Simulation summary

1. GeS$_{2}$ (#122): r2SCAN highest mode slope 6.3 cm-1/GPa, highest mode Gruneisen parameter 0.34, least Gruneisen parameter of modes from 50 cm-1 0.0, bulk modulus 22 GPa; vs experiment: GeS2 (amorphous): bulk modulus = 13.5 GPa
2. BaCaF$_{4}$ (#123): r2SCAN highest polar longitudinal frequency 410 cm-1
3. Y$_{2}$ScN$_{3}$ (#164), temp. 300 K: r2SCAN frequency below which heat is carried in 100 nm grains (50%) 154 cm-1, frequency below which heat is carried in 100 nm grains (90%) 360 cm-1
4. AgP$_{2}$ (#14): HSE06 + SOC undoped carriers of each sign (600 K) 2.5e+14 per cm³, undoped carriers of each sign (900 K) 3.2e+16 per cm³